First-principles data

DFT (r2SCAN) run on Ti2CuAl (Pmmm), (110) surface, 9.2 Å film finished: work function = 4.35 eV
DFT-PBEsol run on ZrSnTe4, neutral Te vacancy (next to 2 Sn and 1 Zr) in a sheet, 36-atom cell finished: work function = 5.17 eV
DFT (LDA) run on 1T-Nb2CS2, free-standing 2D crystal, 2L finished: work function = 5.77 eV
hybrid DFT (HSE06) run on B20 RuGe, (001)-oriented surface, thickness t = 9.7 Å finished: work function = 4.74 eV
DFT (r2SCAN) run on Si2CGe (R3m), (11-20) surface, 8.8 Å film finished: work function = 4.82 eV
PW91 run on Co, (001) film, about 12 Å thick, with Cu for the outermost Co finished: work function = 4.64 eV
DFT-PBEsol run on Fe, (110)-cut slab, with a thickness of about 11 Å (remark: doubtful) finished: work function = 4.53 eV
DFT (r2SCAN) run on PtPdGeSi (No. 11), (001)-oriented surface, thickness t = 12.2 Å finished: work function = 4.64 eV
rSCAN run on As2Te3, sulfur substituting for arsenic (3-fold site) in a sheet, S doping level: 25% (remark: doubtful) finished: work function = 4.56 eV
DFT (r2SCAN) run on Ag2CuAl (No. 8), (010)-oriented surface, thickness t = 7.4 Å finished: work function = 4.30 eV
revPBE run on rock-salt YBi (Fm-3m), (001) surface, 15.8 Å film finished: work function = 3.85 eV
DFT-PBE run on FeCoB2 (No. 38), (010)-oriented surface, thickness t = 5.7 Å finished: work function = 4.73 eV